## AuPdCs2O4 in Amm2, (010) facet, 5.2 Å thick
r²SCAN+D3(BJ) results
density of states within about 0.2 eV of the Fermi level: 0.724 states/eV per atom

## CaRu2BGe2 in P4/mmm, neutral B vacancy, 24-atom cell
r²SCAN results
mean outward shift of the defect site's first shell of neighbours: 0.096 Å
largest shift of a host atom: 0.096 Å

## orthorhombic FeSi2, Zr replacing Fe (site 2 of 2), 1 in every 16 substituted
DD-RSH-CAM results
theoretical widest gap near the Fermi level: 0.966 eV
theoretical gap between filled and empty levels: 0.966 eV
lab value: undoped FeSi2 (Cmce): band gap 0.88 eV (thermal gap extrapolated to 0 K, intrinsic resistivity)

## Co4Cr in C2/m, neutral H interstitial defect, 30-site supercell
r²SCAN results
remark: doubtful: the cells may be in different spin or electronic states, so their differences needn't come from the stated change
largest shift of a host atom: 0.056 Å

## AlZnNO in Pca21
MACE-MPA-0 (machine-learned potential) results
volume: 11 Å³/atom

## Ni2Fe2Mn in R-3m, Ru replacing Fe, 1 in every 14 substituted
r²SCAN results
lattice constant a: 4.114 Å
lattice constant c: 12.24 Å
mean distance from the doped site to its 8 nearest neighbours: 2.520 Å
change in volume per atom: 0.720 %

## Al7Ag2La3 in R-3m, neutral Al vacancy (6-fold site), 48-atom supercell, elemental reference states
HSE06 results
remark: doubtful: it includes the strain energy of another functional's geometry
defect formation energy: 2.3 eV

## Mo in Im-3m, Sr on a lattice site, Sr doping level: 3.12%
PBEsol results
density of states within about 0.4 eV of the Fermi level: 0.622 states/eV per atom

## SO3 in P21/c, Te replacing S, 1 in every 8 substituted
r²SCAN-L results
theoretical widest gap near the Fermi level: 2.987 eV
theoretical gap between filled and empty levels: 2.987 eV

## Li2Ba2SbBi in P-6m2
PET-OMat-S (machine-learned potential) results
energy of formation: -0.9 eV/atom

## GaBa2AsO in P-1, neutral As vacancy, 30-atom supercell, elemental reference states
vdW-DF2 results
remark: doubtful: it includes the strain energy of another functional's geometry
defect formation energy: 2.8 eV

## Sc4Pt2AuAg in R-3m
PBEsol results
remark: without LO-TO splitting
top optical phonon: 239 cm-1

## La4NiPdN4 in Cmmm
PET-OMat-S (machine-learned potential) results
transverse speed of sound in a polycrystal: 2.502 km/s
elastic Debye temperature: 320.5 K

## ZrPbF6, thin (110)-oriented layer, ca. 9 Å thick, outermost fluorine exchanged for chlorine
WC results
ionization energy: 7.7 eV

## Mn2La2CGe2 in C2/m, neutral Ge vacancy, 28-site supercell
r²SCAN+rVV10 results
density of states within about 0.4 eV of the Fermi level: 0.685 states/eV per atom
spin polarisation near the Fermi level: -7.88 %
net spin moment of the cell: 26.75 μB
largest spin moment on one atom: 3.295 μB

## HgCdS2 in P3m1, Bi replacing S (next to 4 Cd), 1 in every 16 substituted
HSE06 results
remark: doubtful: the moment doesn't fit the electron count, so bands are partly filled on this k-mesh
theoretical gap between filled and empty levels: 0.000 eV
net spin moment of the cell: 1.5 μB
largest spin moment on one atom: 0.428 μB